Calculated properties

gaseous Rh(OMe)3 (name: trimethoxorhodium) was studied in ωB97X-D3(BJ), where its zero-point energy correction equals 3.432 eV.
Within ωB97X-D3(BJ), gaseous WCp(CO)⁻ (singlet, anion of: carbonyl(cyclopentadienyl)tungsten) (remark: a ground state's spin is unsure; the ion may have a lower form) is found to have a zero-point energy correction of 2.483 eV.
Within ωB97X-D3(BJ), gaseous AsH2(SMe)⁻ (doublet, anion of: (methanethiolato)arsine) is found to have a zero-point energy correction of 1.412 eV, a lowest harmonic vibrational frequency of 58 cm⁻¹ and a maximum harmonic wavenumber ν̃_max of 3087 cm⁻¹.
gaseous Ru(chd)(CO)3⁺ (doublet, cation of: tricarbonyl(1,3-cyclohexadiene)ruthenium) was studied in ωB97X-D3(BJ), where its zero-point energy correction equals 4.142 eV.